Computed values

| Compound | Method | Remark | Result |
|---|---|---|---|
| CF on In2Se3-down | r2SCAN+rVV10 with HSE06 band edges | this method failed a lab check: barrier for holes | valence-band offset (In2Se3-down minus CF) 3.50 eV |
| In2Se3-tet on WTe2 | r2SCAN+rVV10 with HSE06 band edges | this method failed a lab check: barrier for holes | valence-band offset (WTe2 minus In2Se3-tet) 0.710 eV |
| ZnPS3/indium monoselenide van der Waals heterostructure | r2SCAN+rVV10 with HSE06 band edges | this method failed a lab check: barrier for holes | valence-band offset (InSe minus ZnPS3) 0.305 eV |
| PtSeS on HgI2 | r2SCAN+rVV10 with HSE06 band edges | this method failed a lab check: barrier for holes | valence-band offset (HgI2 minus PtSeS) 0.223 eV |
| Sb2Te2Se/bismuth telluride van der Waals heterostructure | r2SCAN+rVV10 with HSE06 band edges | this method failed a lab check: barrier for holes | valence-band offset (Bi2Te3 minus Sb2Te2Se) -0.461 eV |
| MoSeS on PtSeS | r2SCAN+rVV10 with HSE06 band edges | this method failed a lab check: barrier for holes | valence-band offset (PtSeS minus MoSeS) -0.395 eV |
| PtS2 on WSe2 | r2SCAN+rVV10 with HSE06 band edges | this method failed a lab check: barrier for holes | valence-band offset (WSe2 minus PtS2) 1.62 eV |
| magnesium iodide/cadmium iodide van der Waals heterostructure | r2SCAN+rVV10 with HSE06 band edges | this method failed a lab check: barrier for holes | valence-band offset (CdI2 minus MgI2) 0.0931 eV |
| yttrium oxyiodide/MoxW1−xTe2 (x = 0.5) van der Waals heterostructure | r2SCAN+rVV10 with HSE06 band edges | this method failed a lab check: barrier for holes | valence-band offset (Mo0.5W0.5Te2 minus YOI) 1.97 eV |
| TeO2 on WSeTe | r2SCAN+rVV10 with HSE06 band edges | this method failed a lab check: barrier for holes | valence-band offset (WSeTe minus TeO2) 1.97 eV |
| SnSb2Te4/molybdenum ditelluride van der Waals heterostructure | r2SCAN+rVV10 with HSE06 band edges | this method failed a lab check: barrier for holes | valence-band offset (MoTe2 minus SnSb2Te4) -0.114 eV |
| scandium oxybromide/CdPSe3 van der Waals heterostructure | r2SCAN+rVV10 with HSE06 band edges | this method failed a lab check: barrier for holes | valence-band offset (CdPSe3 minus ScOBr) 1.89 eV |
| BiOCl on SnSe | r2SCAN+rVV10 with HSE06 band edges | unreliable, as it has next to no gap; this method failed a lab check: barrier for holes | valence-band offset (SnSe minus BiOCl) 3.47 eV |
| HfSeS/tin diselenide van der Waals heterostructure | r2SCAN+rVV10 with HSE06 band edges | this method failed a lab check: barrier for holes | valence-band offset (SnSe2 minus HfSeS) -0.367 eV |
| gallium(II) sulfide/antimony telluride van der Waals heterostructure | r2SCAN+rVV10 with HSE06 band edges | this method failed a lab check: barrier for holes | valence-band offset (Sb2Te3 minus GaS) 1.62 eV |
| MoxW1−xSe2 (x = 0.5)/hafnium diselenide van der Waals heterostructure | r2SCAN+rVV10 with HSE06 band edges | this method failed a lab check: barrier for holes | valence-band offset (HfSe2 minus Mo0.5W0.5Se2) -0.410 eV |
| magnesium hydroxide/MoSSe van der Waals heterostructure | r2SCAN+rVV10 with HSE06 band edges | this method failed a lab check: barrier for holes | valence-band offset (MoSSe minus Mg(OH)2) 0.120 eV |
| MgAl2Se4/indium monoselenide van der Waals heterostructure | r2SCAN+rVV10 with HSE06 band edges | this method failed a lab check: barrier for holes | valence-band offset (InSe minus MgAl2Se4) -1.09 eV |
| aluminum oxychloride/BiClTe van der Waals heterostructure | r2SCAN+rVV10 with HSE06 band edges | this method failed a lab check: barrier for holes | valence-band offset (BiClTe minus AlOCl) 2.95 eV |
| MgAl2Se4/MoSi2N4 van der Waals heterostructure | r2SCAN+rVV10 with HSE06 band edges | this method failed a lab check: barrier for holes | valence-band offset (MoSi2N4 minus MgAl2Se4) -0.641 eV |
| PtTeSe/molybdenum sulfide selenide van der Waals heterostructure | r2SCAN+rVV10 with HSE06 band edges | this method failed a lab check: barrier for holes | valence-band offset (MoSeS minus PtTeSe) -0.624 eV |
| Mo0.5W0.5Se2 on WSe2 | r2SCAN+rVV10 with HSE06 band edges | this method failed a lab check: barrier for holes | valence-band offset (WSe2 minus Mo0.5W0.5Se2) 0.182 eV |
| gallium selenide/hafnium trisulfide van der Waals heterostructure | r2SCAN+rVV10 with HSE06 band edges | this method failed a lab check: barrier for holes | valence-band offset (HfS3 minus GaSe) -0.218 eV |
| MoSSe/WTeSe van der Waals heterostructure | r2SCAN+rVV10 with HSE06 band edges | this method failed a lab check: barrier for holes | valence-band offset (WTeSe minus MoSSe) 0.196 eV |
| indium oxybromide/phosphorene van der Waals heterostructure | r2SCAN+rVV10 with HSE06 band edges | this method failed a lab check: barrier for holes | valence-band offset (phosphorene minus InOBr) 2.56 eV |
| yttrium oxyiodide/MgPSe3 van der Waals heterostructure | r2SCAN+rVV10 with HSE06 band edges | this method failed a lab check: barrier for holes | valence-band offset (MgPSe3 minus YOI) 0.258 eV |
| gallium(II) sulfide/bismuth oxyiodide van der Waals heterostructure | r2SCAN+rVV10 with HSE06 band edges | this method failed a lab check: barrier for holes | valence-band offset (BiOI minus GaS) 0.0309 eV |
| WTeS on HfS2 | r2SCAN+rVV10 with HSE06 band edges | this method failed a lab check: barrier for holes | valence-band offset (HfS2 minus WTeS) -0.828 eV |
| zirconium disulfide/molybdenum disulfide van der Waals heterostructure | r2SCAN+rVV10 with HSE06 band edges | this method failed a lab check: barrier for holes | valence-band offset (MoS2 minus ZrS2) 0.732 eV |
| magnesium bromide/MoxW1−xSe2 (x = 0.75) van der Waals heterostructure | r2SCAN+rVV10 with HSE06 band edges | this method failed a lab check: barrier for holes | valence-band offset (Mo0.75W0.25Se2 minus MgBr2) 2.54 eV |
| MoxW1−xSe2 (x = 0.25)/zirconium diselenide van der Waals heterostructure | r2SCAN+rVV10 with HSE06 band edges | this method failed a lab check: barrier for holes | valence-band offset (ZrSe2 minus Mo0.25W0.75Se2) -0.595 eV |
| magnesium hydroxide/tin selenide van der Waals heterostructure | r2SCAN+rVV10 with HSE06 band edges | this method failed a lab check: barrier for holes | valence-band offset (SnSe minus Mg(OH)2) 1.10 eV |